First-principles data

DFT-PBE gives Si2N2O (space group Imm2) a bulk modulus of 122 GPa.
PET-OMat-S (machine-learned potential) predicts that cubic perovskite KMnF3 has a bulk modulus of 61 GPa. In experiments on KMnF3 (Pm-3m), the bulk modulus is 64.89 GPa (cubic perovskite, 298 K, adiabatic, from single-crystal elastic constants, ultrasonic pulse).
DFT-PBEsol gives rhombohedral ZnGeN2 (space group R3m, rhombohedral) (at the lattice parameters of ZnSiN2) a bulk modulus of 249 GPa.
PET-OMat-S (machine-learned potential) gives tetragonal EuNaInHg (space group P4/nmm, tetragonal) a bulk modulus of 25 GPa.
MACE-MPA-0 (machine-learned potential) gives Sn2Se3S (space group R-3m) a bulk modulus of 35 GPa.
PET-OMAD-S (machine-learned potential) predicts that hexagonal ZrN (space group P-6m2, hexagonal) has a bulk modulus of 223 GPa. As measured, ZrN (Fm-3m) has a bulk modulus of 248 GPa.
PET-OMat-S+D3(BJ) (machine-learned potential) predicts that orthorhombic ordered W0.75Mo0.25Se1.5Te0.5 (space group Pmm2, orthorhombic) has a bulk modulus of 54 GPa.
SevenNet-l3i5 (machine-learned potential) predicts that tetragonal FePtNi6 (space group P4/mmm, tetragonal) has a bulk modulus of 223 GPa.